RbLiCuAlSnS5 (P2221), Ni on Cu's site by the study of a defect (r2SCAN, against HSE06's band edges) → defect formation energy E_f (EF at midgap, most favorable chemical potentials) 0.64 eV
HgIn4Se3 (Pmn21), interstitial H by the study of a defect (r2SCAN+rVV10, against HSE06's band edges) → defect formation energy E_f (EF at midgap, most favorable chemical potentials) 1.07 eV
CdZn2BeTe4 (I-42m), interstitial H by the study of a defect (r2SCAN+rVV10, against HSE06's band edges) → defect formation energy E_f (EF at midgap, most favorable chemical potentials) 1.82 eV
InAgSi₂O₆ (C2/c), N(O) defect by the study of a defect (r2SCAN, against HSE06's band edges, with one trapped carrier's self-interaction removed) → defect formation energy E_f (EF at midgap, most favorable chemical potentials) 4.86 eV
TiGe₂O₆ (Pbcn), Fᵢ defect by the study of a defect (r2SCAN, against HSE06's band edges) → defect formation energy E_f (EF at midgap, most favorable chemical potentials) 4.28 eV, F_i formation energy (EF at midgap, elemental F reference) 1.59 eV
Hf₃Sc₆Ag₂Sr₆Ba₆Li₄O₂₄Te₆ (Immm), N(O) defect by the study of a defect (r2SCAN, against HSE06's band edges) → defect formation energy E_f (EF at midgap, most favorable chemical potentials) 2.26 eV
ZnScPO (R3̄m), Hᵢ defect by the study of a defect (r2SCAN, against HSE06's band edges) → defect formation energy E_f (EF at midgap, most favorable chemical potentials) 0.80 eV
Ca₃Al₂O₆ (tricalcium aluminate) (I4/mmm), N(O) defect by the study of a defect (r2SCAN, against HSE06's band edges) → defect formation energy E_f (EF at midgap, most favorable chemical potentials) 1.82 eV
Ge₅SiAs₄ (C2/m), In(Ge) defect by the study of a defect (r2SCAN, against HSE06's band edges) → defect formation energy E_f (EF at midgap, most favorable chemical potentials) 0.99 eV
Ca₂AsI (R3̄m), Na(Ca) defect by the study of a defect (r2SCAN+rVV10, against HSE06's band edges, with one trapped carrier's self-interaction removed) → defect formation energy E_f (EF at midgap, most favorable chemical potentials) 0.60 eV
AlInCu₂Se₄ (I4̄), Hᵢ defect by the study of a defect (r2SCAN, against HSE06's band edges) → defect formation energy E_f (EF at midgap, most favorable chemical potentials) 1.73 eV
GaTeI (Pbca), Sb on Te's site by the study of a defect (r2SCAN+rVV10, against HSE06's band edges, with one trapped carrier's self-interaction removed) → defect formation energy E_f (EF at midgap, most favorable chemical potentials) 0.39 eV
zinc blende boron phosphide, Hᵢ defect by the study of a defect (r2SCAN, against HSE06's band edges, with one trapped carrier's self-interaction removed) → defect formation energy E_f (EF at midgap, most favorable chemical potentials) 3.31 eV
Sn2TeI2 (R-3m), interstitial H by the study of a defect (r2SCAN+rVV10, against HSE06's band edges) → defect formation energy E_f (EF at midgap, most favorable chemical potentials) 1.48 eV
ZnCuLiTe₂ (P4̄m2), Hᵢ defect by the study of a defect (r2SCAN, against HSE06's band edges) → defect formation energy E_f (EF at midgap, most favorable chemical potentials) 1.64 eV
palmierite-type barium orthovanadate, Hᵢ defect by the study of a defect (r2SCAN, against HSE06's band edges) → defect formation energy E_f (EF at midgap, most favorable chemical potentials) 0.41 eV
GaZnCd₂SbTe₃ (Pmn2₁), Hᵢ defect by the study of a defect (r2SCAN+rVV10, against HSE06's band edges) → defect formation energy E_f (EF at midgap, most favorable chemical potentials) 1.66 eV
Ba3PtZrSe4S2 (Cc), K on Ba's site by the study of a defect (r2SCAN, against HSE06's band edges, with one trapped carrier's self-interaction removed) → defect formation energy E_f (EF at midgap, most favorable chemical potentials) 0.31 eV
orthorhombic zinc silicon nitride (Pna2₁), Arᵢ defect by the study of a defect (r2SCAN, against HSE06's band edges) → defect formation energy E_f (EF at midgap, most favorable chemical potentials) 10.03 eV, midgap interstitial formation energy E_form relative to the elemental phase 10.03 eV
Hf₂MgLi₂N₄ (R3̄m), V(N) defect by the study of a defect (r2SCAN, against HSE06's band edges) → defect formation energy E_f (EF at midgap, most favorable chemical potentials) 0.23 eV
Ba4Ga2O7 (P21/c), interstitial Cu by the study of a defect (r2SCAN, against HSE06's band edges) → defect formation energy E_f (EF at midgap, most favorable chemical potentials) 1.28 eV, Cu_i formation energy (EF at midgap, elemental Cu reference) 1.28 eV
IrSnI₅ (P2₁), In(Sn) defect by the study of a defect (r2SCAN+rVV10, against HSE06's band edges) → defect formation energy E_f (EF at midgap, most favorable chemical potentials) 0.80 eV
SrB₂O₃F₂ (P31m), Cuᵢ defect by the study of a defect (r2SCAN, against HSE06's band edges) → defect formation energy E_f (EF at midgap, most favorable chemical potentials) 4.32 eV, Cu_i formation energy (EF at midgap, elemental Cu reference) 4.32 eV
Sn₂K₃Rb₃O₃I₄ (P3̄m1), Te(I) defect by the study of a defect (r2SCAN+rVV10, against HSE06's band edges, with one trapped carrier's self-interaction removed) → defect formation energy E_f (EF at midgap, most favorable chemical potentials) 0.09 eV